Simulation summary

Calculations on Ca2HfZrP4 (P2/m, monoclinic) with r²SCAN yield an elastic constant (C11) of 167 GPa, an elastic constant (C12) of 41.9 GPa, an elastic constant (C13) of 52.6 GPa, an elastic constant (C22) of 167 GPa, an elastic constant (C23) of 53.1 GPa and an elastic constant (C33) of 152 GPa.
Calculations on ZrTi2Rh2In3 (Amm2, orthorhombic) with r²SCAN yield an elastic constant (C11) of 180 GPa, an elastic constant (C12) of 88.9 GPa, an elastic constant (C13) of 87.2 GPa, an elastic constant (C22) of 218 GPa, an elastic constant (C23) of 110 GPa and an elastic constant (C33) of 214 GPa.
With r²SCAN, we obtain for Pt5AgAs (P4/mmm, tetragonal) an elastic constant (C11) of 265 GPa, an elastic constant (C12) of 200 GPa, an elastic constant (C13) of 169 GPa, an elastic constant (C33) of 258 GPa, an elastic constant (C44) of 56.7 GPa and an elastic constant (C66) of 98.5 GPa.
With r2SCAN+rVV10, we obtain for Ag4Hg3Sn2Se9 (P1, triclinic) an elastic constant (C24) of -1.8 GPa, an elastic constant (C25) of 4.6 GPa, an elastic constant (C26) of 2.3 GPa, an elastic constant (C34) of 3.4 GPa, an elastic constant (C35) of 2.2 GPa and an elastic constant (C36) of 4.3 GPa.
With r²SCAN, we obtain for ZrIn2 (Cmmm, orthorhombic) an elastic constant (C44) of 53.6 GPa, an elastic constant (C55) of 63.7 GPa and an elastic constant (C66) of 51.5 GPa.
With r2SCAN+U, we obtain for NiV2Te2O10 (P-1, triclinic) an elastic constant (C24) of -4.0 GPa, an elastic constant (C25) of 9.5 GPa, an elastic constant (C26) of 20.0 GPa, an elastic constant (C34) of -13.0 GPa, an elastic constant (C35) of 12.3 GPa and an elastic constant (C36) of -5.9 GPa.
Calculations on Zr3IrPdAuZn3 (P-6, hexagonal) with r²SCAN yield an elastic constant (C11) of 220 GPa, an elastic constant (C12) of 113 GPa, an elastic constant (C13) of 118 GPa, an elastic constant (C33) of 167 GPa and an elastic constant (C44) of 65.0 GPa.
Calculations on Sr2Fe2OSe2F2 (I4/mmm, tetragonal) with r²SCAN yield an elastic constant (C11) of 149 GPa, an elastic constant (C12) of 66.3 GPa, an elastic constant (C13) of 48.9 GPa, an elastic constant (C33) of 79.8 GPa, an elastic constant (C44) of 43.4 GPa and an elastic constant (C66) of 49.5 GPa.
Calculations on FeHC5O4 (C2/m, monoclinic) with r²SCAN yield an elastic constant (C11) of 48.7 GPa, an elastic constant (C12) of 22.5 GPa, an elastic constant (C13) of 36.9 GPa, an elastic constant (C22) of 255 GPa, an elastic constant (C23) of 93.5 GPa and an elastic constant (C33) of 148 GPa.
Calculations on ZrCu2Si2 (I4/mmm, tetragonal) with r²SCAN yield an elastic constant (C11) of 242 GPa, an elastic constant (C12) of 101 GPa, an elastic constant (C13) of 114 GPa, an elastic constant (C33) of 255 GPa, an elastic constant (C44) of 82.3 GPa and an elastic constant (C66) of 83.4 GPa.
With r²SCAN, we obtain for Y4CoSn8 (Pmm2, orthorhombic) an elastic constant (C11) of 133 GPa, an elastic constant (C12) of 47.0 GPa, an elastic constant (C13) of 39.7 GPa, an elastic constant (C22) of 121 GPa, an elastic constant (C23) of 45.5 GPa and an elastic constant (C33) of 88.1 GPa.
Calculations on ordered Sc2Se2.5S0.5 (C2/m, monoclinic) with r²SCAN yield an elastic constant (C46) of -5.4 GPa.
Calculations on NbNi2Te2Se (P21/m, monoclinic) with r2SCAN+rVV10 yield an elastic constant (C46) of 11.2 GPa.
Calculations on C17H12FNO (P-1, triclinic) with r2SCAN+rVV10 yield an elastic constant (C45) of 1.6 GPa, an elastic constant (C46) of -1.0 GPa and an elastic constant (C56) of -0.2 GPa.
With r²SCAN, we obtain for SmPtGe (Pnma) an elastic constant (C11) of 170 GPa, an elastic constant (C12) of 68.8 GPa, an elastic constant (C13) of 81.7 GPa, an elastic constant (C22) of 223 GPa, an elastic constant (C23) of 117 GPa and an elastic constant (C33) of 199 GPa.
With r²SCAN, we obtain for LaZrPd4Al2 (P-6m2) an elastic constant (C11) of 180 GPa, an elastic constant (C12) of 106 GPa, an elastic constant (C13) of 81.9 GPa, an elastic constant (C33) of 153 GPa and an elastic constant (C44) of 27.0 GPa.